First-principles data

Compound & Symmetry & System & Functional & Remark & Result \\
\hline
m-zirconium dioxide & - & Sc(Zr)–V(O) complex, most stable geometry for each charge state & hybrid DFT (HSE06) & not checked against measurements & lowest principal elastic dipole moment at charge -1 and EF = Ev (positive sign: defect expands the lattice) -4.8 eV; intermediate principal component of the defect elastic dipole in charge state -1, Fermi energy at the valence-band maximum, positive for a defect that expands the host -1.7 eV; largest principal value of the elastic dipole tensor in charge state -1 with the Fermi level at the VBM (positive for lattice expansion) 2.5 eV \\
a-InGaZnO₄ (low density, 4.75 g/cc) & - & H atom (neighbours Zn at 1.75 Å (which has 3 O), Zn at 1.76 Å (3 O), In at 2.33 Å (6 O); nearest O at 2.69 and 2.70 Å) at an O vacancy holding one H (charge 0; as H on metal; the missing O was bonded to 1 In and 3 Zn; nearest metals Zn at 1.8 Å, Zn at 1.9 Å, In at 2.1 Å, Zn at 2.3 Å and Zn at 3.4 Å) & LAK on r²SCAN geometries & not checked against measurements; a learned potential made the glass; this form is never the stable one in HSE06 & ¹H a_iso 9.7 MHz; ¹H hyperfine interaction along the principal axis of weakest coupling 8.7 MHz; ¹H A-tensor principal value (middle by absolute value) 9.1 MHz; largest-magnitude eigenvalue of the ¹H hyperfine matrix 11.3 MHz \\
N adsorbed on clean Rh(100), coverage 10.5 nm⁻² & - & reaction N(g) → N(surface), cell area 1.15 nm² & r²SCAN+rVV10 & this method missed its lab check; a rebuilt layer, which a real surface needn't reach; its electronic state is in doubt; r2SCAN+rVV10's magnetism here may be an artefact & average ΔE of reaction over the coverage range from zero to the present coverage -4.99 eV \\
amorphous oxide of In and Ga in the atomic ratio 1:2 & - & Ga atom (bonded to 5 O; 3.68 Å from the defect) at an O vacancy (charge 0; the missing O was bonded to 1 In and 2 Ga; nearest metals Ga at 1.5 Å, In at 1.5 Å, Ga at 2.5 Å, Ga at 3.3 Å and In at 3.4 Å) & HSE06 on r²SCAN geometries & such values missed their lab check; a learned potential made the glass & ⁷¹Ga QCC (C_Q) 11.1 MHz \\
amorphous In-Ga-Zn oxide (In:Ga:Zn = 2:1:2) & - & O atom (bonded to 2 In and 2 Zn; 3.74 Å from the defect) at interstitial H (charge -1; as a hydroxyl; nearest metals Zn at 2.5 Å, In at 2.7 Å, In at 2.8 Å, In at 3.0 Å and Zn at 3.1 Å) & DFT (r2SCAN) & not checked against measurements; a learned potential made the glass; metals trap two of the electrons, and in HSE06 such forms are almost never as stable as charge +1; includes a lasting rearrangement of the glass; without the cell's charged background, about 0.2 eV higher per unit of positive charge; with the core hole its sign may differ & initial-state ΔBE(O 1s) vs. the O mean in the defect-free film -0.06 eV; initial-state ΔBE(O 1s) vs. the same atom without the defect 0.05 eV \\
Ga dangling bond back-bonded to three N atoms near the interface of SiO₂ on the polar faces of GaN & - & 0.7 Å into the GaN from interface 1, the Ga face, (0001), of GaN against SiO2, total charge 0, reaction: Ga• + HCl → Ga-Cl + H & LC-ωPBE & one path at one site in one model; an end point may not be fully relaxed; not checked against measurements & reaction energy for infinitely separated reactants and products 0.74 eV \\
the gas-phase protolysis WH2Cl3 + H2 → WH3Cl2 + HCl & - & - & ωB97M-V//ωB97X-D3(BJ) & - & ratio of the Eckart tunneling-corrected to the uncorrected rate constant for the highest TS at 100 °C 1.1; ratio of the Eckart tunneling-corrected to the uncorrected rate constant for the highest TS at 200 °C 1.1; ratio of the Eckart tunneling-corrected to the uncorrected rate constant for the highest TS at 300 °C 1; ratio of the Eckart tunneling-corrected to the uncorrected rate constant for the highest TS at 400 °C 1 \\
O interstitial near the amorphous HfO₂/amorphous InGaZn₄O₇ interface & - & 0.3 Å into amorphous HfO₂ from interface 2, bonded to 1 O at charge +2 and to 1 Hf + 1 In + 1 Zn at charge -2 & HISS & one site in one model; includes a wider rearrangement of the stack; the defect moves or rebonds away from this site; not converged with the cell's size; its depth differs with its charge; the same calculation in HSE06 missed its lab check & effective U for charge state +1 1.03 eV; effective U for charge state 0 0.75 eV \\
SiH₄ on I/Mo(321) at an I precoverage of 6.3 atoms/nm² & - & A = 1.11 nm² & RPBE//rev-vdW-DF2 & the same calculation in rev-vdW-DF2 missed its lab check on clean surfaces; an adsorbed state may be short-lived; it may split as it lands & adsorbate binding energy (negative = attractive) -0.22 eV \\
Se vacancy with added NH near the interface of amorphous HfO2 on monolayer WSe2 & - & 1.6 Å from interface 1, on the WSe₂ monolayer side & HISS & one site in one model; one charge is only metastable; the passivant doesn't stay bonded at the defect; the same calculation in HSE06 missed its lab check & trap energy above the valence band of 1L WSe₂, +2/+1 transition -0.27 eV; trap energy above the valence band of 1L WSe₂, +1/0 transition -0.02 eV \\
V_O near the a-HfO₂/a-SiO₂ interface & - & 1.5 Å from interface 1 on the amorphous SiO₂ side & TASK & one site in one model; shallow levels aren't counted & q(EF = E_VBM), a-HfO₂ 2 e; stable charge q with the Fermi energy at the amorphous HfO₂ conduction-band edge 0.00 e \\
wurtzite AlN & P63mc & C on N's site next to Ga on Al's site, charge +1, spin 1, about C1 symmetry, nucleus: Al with 3 N at 1.85 to 1.89 Å and 1 C at 1.98 Å, 1.98 Å from the atom with the most spin & hybrid DFT (HSE06) & - & e²qQ/h of ²⁷Al -4.35 MHz; η_EFG 0.83; spin density integrated over the atom's Voronoi cell 0.015 electrons; s-orbital spin population in the atom's PAW sphere -0.004 electrons; d-orbital spin population in the atom's PAW sphere 0.009 electrons \\
organosilicate glass (SiCOH) with CH2 as a quarter of its bridges (modelled as Si32C16O48H32) & - & reaction Si-O + H2S → Si-SH + H-O of one molecule with one Si-O bond, at one 1.62 Å bond picked as typical, with the attacked Si bonded to 4 O, and the leaving O to 2 Si at an angle of 136° to the bond, at the transition state & r²SCAN+rVV10 & the glass is a bond-switching model; leaves out any barrier to the bond's final parting & imaginary frequency (rest of the glass fixed) 308 1/cm; Si···O separation of the attacked centre and the leaving atom 1.81 Å; Si–S distance (attacked atom to the molecule's S) 2.65 Å; distance between the S of the molecule and the transferred H 2.07 Å; distance of the transferred hydrogen atom from the leaving oxygen atom 1.00 Å \\
porous low-k organosilicate glass (SiCOH) with two methyl groups per three Si atoms (simulated as Si₂₇C₁₈O₄₅H₅₄) & - & reaction Si-O + CH3OH → Si-OCH3 + H-O of one molecule with one Si-O bond, scission of a representative 1.62 Å bond, with 3 O and 1 C around the attacked silicon and 2 Si subtending 150° at the leaving oxygen & r²SCAN on r²SCAN+rVV10 geometries & barely checked against measurements; the glass is a bond-switching model; probably about 0.2 eV too low, to judge by coupled cluster on molecules & energy of the transition state with respect to the separated reactants (free molecule and glass) 1.53 eV; transition-state energy above the molecule's lowest state beside the bond 1.72 eV \\
adjacent Re_Mo–O_Se complex in free-standing monolayer 2H-MoSe₂ & - & - & hybrid DFT (HSE06) & - & equilibrium charge state at midgap 1 e; most positive stable charge state 1 e; q_min (stable charge states) 0.00 e \\
beta-gallium(III) oxide & - & Li(Ga)–V(O) complex, charge +2, spin 1, on the Ga site with 4 O at a mean 1.84 Å and the O site with 3 Ga at a mean 1.91 Å, about Cs symmetry, nucleus: Ga with 4 O at 1.82 to 1.86 Å, 3.3 Å from the atom with the most spin & hybrid DFT (HSE06) & the isotropic part lacks core polarization & ⁶⁹Ga A-tensor eigenvalue of least magnitude -19.6 MHz; intermediate-magnitude principal value of the ⁶⁹Ga hyperfine tensor -20.8 MHz; principal value of A(⁶⁹Ga) with the greatest magnitude -20.9 MHz \\
amorphous SrTiO3 & - & reaction Sr-O + HCl → Sr-Cl + H-O of one molecule with one Sr-O bond, at one 2.48 Å bond picked for a low transition state, with the attacked Sr bonded to 7 O, and the leaving O to 1 Ti and 3 Sr at angles of 96°, 98° and 156° to the bond, in the product & r²SCAN+rVV10 & a learned potential made the glass; other bonds change too; the molecule falls apart with no barrier; the attacked bond doesn't fully break & Sr···O separation of the attacked centre and the leaving atom 2.63 Å; Sr–Cl distance (attacked atom to the molecule's Cl) 3.31 Å; distance between the Cl of the molecule and the transferred H 3.23 Å; distance of the transferred hydrogen atom from the leaving oxygen atom 1.01 Å \\
hexagonal palladium silicide & P-62m & vacancy-mediated nickel diffusion, on the Pd sublattice, in a pair with one Pd vacancy & DFT (r2SCAN) & not checked against measurements; activation energies built on it missed their lab check & migration barrier Em (∥ [001]) 1.14 eV; upper bound on the 3D migration barrier 1.40 eV; highest saddle-point energy for solute jumps, relative to the most stable solute–vacancy pair 1.12 eV \\
C₂H₂ on Al-terminated NiAl(100) & - & - & detailed balance with unit sticking on optB88-vdW//rev-vdW-DF2 & the same calculation in rev-vdW-DF2 missed its lab check on binding energies & log10 of the rate constant for desorption in s⁻¹ at 200 °C -16.2; log10 of the rate constant for desorption in s⁻¹ at 300 °C -10.4; log10 of the rate constant for desorption in s⁻¹ at 400 °C -6.3 \\
baddeleyite-type hafnia & - & La(Hf)–Nb(Hf) complex, charge +1, spin 1/2, about C1 symmetry, nucleus: O with 2 Hf at 2.04 to 2.09 Å, 1 O at 2.09 Å and 1 La at 2.35 Å, 2.09 Å from the atom with the most spin & PBEsol on HSE06 geometries & - & isotropic hyperfine parameter a for ¹⁷O -37.0 MHz; ¹⁷O anisotropic HFCC A_aniso (A∥ = A_iso + 2A_aniso) -65.5 MHz; ¹⁷O NQCC -6.08 MHz; spin density integrated over the atom's Voronoi cell 0.407 electrons \\
amorphous oxide of In and Zn in the atomic ratio 2:1 & - & O atom (neighbours In at 2.15 Å (which has 6 O), In at 2.17 Å (5 O), In at 2.28 Å (6 O), In at 2.37 Å (5 O); 2.5 Å from the defect) at an O vacancy (charge +2; the missing O was bonded to 3 In; nearest metals In at 2.3 Å, In at 2.7 Å, In at 2.8 Å, Zn at 2.9 Å and Zn at 3.0 Å), broadened by 1 eV, energy scale aligned to the experimental peak of ZnO & LAK with a full core hole on r²SCAN geometries & such values missed their lab check; a learned potential made the glass; includes a lasting rearrangement of the glass & O K-edge onset energy (σ = 0.25 Mb) 530.98 eV; center of gravity of the O K-edge absorption from 528 to 548 eV 538.12 eV; O K-edge XAS peak position (1st of 3 peaks) 533.7 eV; position of the 2nd of 3 oxygen K-edge absorption peaks 537.6 eV; O K-edge XANES peak position (peak 3 of 3) 539.4 eV \\
polar orthorhombic (Pca21) ZrO₂ with La on 6.25% of the cation sites and Mo on 3.12% of the cation sites & - & mechanically free, single SQS configuration Zr₂₉La₂MoO₆₄, uniform polarization flip, spacer layers turn polar and polar layers turn into spacers & HSE06 on r²SCAN+rVV10 geometries & - & calculated VBM–CBM gap (at the transition state) 3.4 eV \\
a Si vacancy near the interface of SiO2 on Si(111) & - & 3.8 Å into the Si from interface 2, at a site bonded to 4 Si & DFT (r2SCAN) & one site in one model; one charge is only metastable; a nearby site is lower; a lower state of another sort isn't counted; includes a wider rearrangement of the stack; the defect moves or rebonds away from this site; the same calculation in HSE06 missed its lab check & Et − Ev (+1/0), Si -0.30 eV; Et − Ev (0/-1), Si 0.79 eV \\
amorphous oxide of In and Zn in the atomic ratio 1:3 & - & O atom (bonded to 4 Zn; 3.94 Å from the defect) at an O vacancy (charge 0; the missing O was bonded to 3 In and 1 Zn; nearest metals In at 1.8 Å, In at 2.0 Å, Zn at 2.5 Å, In at 2.7 Å and In at 3.5 Å) & LAK on r²SCAN geometries & such values missed their lab check; a learned potential made the glass; it may ionize in a larger cell & ¹⁷O quadrupolar coupling constant C_Q 2.12 MHz \\